According to r²SCAN, AcIr₆Si₄ [P-6m2] has a lowest antisite pair formation energy of 2.84 eV.
According to r²SCAN, GaNbTi [P6₃/mmc] has a lowest antisite pair formation energy of 0.39 eV.